| compound | functional | shortest distance to an Ru atom at the most stable adsorption site [Å] | zad − z_top(clean) at the lowest-energy site [Å] | q_Bader at the most stable adsorption site [e] | adatom local spin magnetic moment, magnitude, by Hirshfeld analysis at the energetically most favourable site [μ_B] |
|---|---|---|---|---|---|
| a single Ir adatom on Ru(10-10) | PBEsol | 2.53 | 1.46 | -0.32 | 0.00 |